First-principles data

| formula | space group | theory | result |
|---|---|---|---|
| type-V clathrate Si | P63/mmc | r²SCAN | nearest neighbours (Si–Si) 2.32 Å |
| CrFe3Rh12 | P4/mmm, no. 123 | HSE | computed band gap 0.00 eV |
| CaSc4Au5 | P4/mmm, no. 123 | r²SCAN | shear modulus 37.9 GPa; Young's modulus 101 GPa; Poisson ratio 0.33; density 9.94 g/cm³; hydrostatic bulk modulus 99.2 GPa; universal anisotropy index 0.20 |
| Pd3SnO6 | Cmmm, no. 65 | HSE | computed band gap 0.00 eV |